At the DFT (r2SCAN) level, Ta2Cr3 (I4/mmm) shows a mass density of 12.30 g cm⁻³, a mean nearest-neighbour (NN) spacing of 2.581 Å, an a-axis lattice constant of 3.024 Å, a c of 15.29 Å and an avg. NN distance at the Ta site (14 neighbors) of 2.815 Å.
Measurements on FeCo (Pm-3m) find an ordered moment of 3 μB (CuZn type, for Fe, ordered state). At the SCAN+rVV10 level, B2 FeCo (Pm-3m) shows a density of states within about 0.4 eV of the Fermi energy of 0.464 states/eV per atom, a spin polarization P close to the Fermi level of -42.00 % and a max. atomic spin moment m_s of 2.982 μ_B.
At the PET-OMAD-S (machine-learned potential) level, LaAuGa6 (P4/mmm) (-3% equibiaxial strain in (001)) shows a volume per atom of 19.0 Å³/atom.
According to RPA@PBEsol, WCo2Pt (I-4m2) (no spin) (remark: doubtful: it includes the strain energy of another functional's geometry) has an energy relative to the ferromagnetically initialized state of 46.03 meV per Co atom.
In experiments on unstrained Si (phase not stated), the electron mass is 0.19 m_e (light electrons (smaller of two masses)). At the hybrid DFT (HSE06) level, hexagonal diamond Si (P63/mmc) (+0.75% shear strain between [11-20] and [0001]) (remark: doubtful) shows a m_e* of 0.27 mₑ.
At the DFT-LDA level, V7Co (Im-3m) shows a calculated band gap E_g of 0.00 eV.
According to SevenNet-0 (machine-learned potential), chalcopyrite CuAlSe2 has a C44 of 30.24 GPa, a VRH Poisson's ratio of 0.344, a longitudinal wave velocity of the polycrystalline aggregate of 4.493 km/s, a shear sound speed (polycrystalline) of 2.194 km/s and a Debye characteristic temperature from elastic data of 260.9 K.
At the DFT (r2SCAN) level, WTe2 (P-6m2) (remark: doubtful) shows a m_e* of 0.45 mₑ.